Calculated properties

formula & case & functional & remark & quadrupole coupling C_Q of ¹⁷O [MHz] \\
\hline
am-InGaZnO$_4$ & O atom (bonded to 3 Ga; 2.61 Å from the defect) at an O vacancy holding two H (charge +2; as one H on metal and a hydroxyl; the missing O was bonded to 1 In and 2 Ga; nearest metals Ga at 1.9 Å, Ga at 2.1 Å, In at 2.3 Å, Zn at 2.9 Å and Zn at 3.1 Å) & LAK on r2SCAN geometries & such values missed their lab check; a learned potential made the glass; includes a lasting rearrangement of the glass & 5.28 \\